| Compound | Symmetry | Theory | Computed E_gap [eV] |
|---|---|---|---|
| RbPbCl₃ | No. 62 | hybrid DFT (HSE06) | 3.41 |
| PdAl5F18 | P-1 | hybrid DFT (HSE06) | 2.92 |
| SrBS₂ | No. 12 | hybrid DFT (HSE06) | 1.73 |
| Nb₄O | No. 139 | DFT (r2SCAN) | 0.00 |
| Rb₂MgH₄ | No. 62 | hybrid DFT (HSE06) | 4.97 |
| Cs3AlO3 | C2/m | G0W0 with spin-orbit coupling | 5.10 |
| ScZrTa₂C₄ | No. 10 | DFT (r2SCAN) | 0.00 |
| Sr₂LaSbS₂ | No. 164 | hybrid DFT (HSE06) | 0.00 |
| SrTeSe₂ | No. 113 | G0W0 with spin-orbit coupling | 1.87 |
| RbCr₃O₅ | No. 11 | hybrid DFT (HSE06) | 3.39 |
| MgWO₄·H₂O | No. 2 | DFT (r2SCAN) | 5.36 |
| Ba₂La₂O₅ | No. 164 | hybrid DFT (HSE06) | 4.00 |